amorphous InGaZnO$_4$ (a-InGaZnO$_4$), O atom (bonded to 1 Ga and 2 Zn; to 2 Ga and 2 Zn without the defect; 3.96 Å from the defect) at interstitial H (charge -1; as H on metal; nearest metals Zn at 1.7 Å, Zn at 1.8 Å, In at 2.2 Å, Zn at 2.5 Å and In at 3.2 Å); HSE06 on r²SCAN geometries (remark: such values missed their lab check; a learned potential made the glass; usually not the lowest form at this charge); ¹⁷O quadrupolar coupling constant C_Q: -3.55 MHz